Ga₃Zn₂Sc₂ [Cmcm, No. 63]
functional: DFT (r2SCAN)
ε′(633 nm): 3.1
imaginary relative permittivity (2nk) at 633 nm: 27

VWRhPt [Pmmm]
functional: DFT (r2SCAN)
ε′(633 nm): 2.7
imaginary relative permittivity (2nk) at 633 nm: 42

ZnNiSc [Pnma, No. 62]
functional: DFT (r2SCAN)
ε′(633 nm): -3.6
imaginary relative permittivity (2nk) at 633 nm: 21

Mo₃CsS₃ [P6₃/m, No. 176]
functional: DFT (r2SCAN)
ε′(633 nm): 12
imaginary relative permittivity (2nk) at 633 nm: 3.0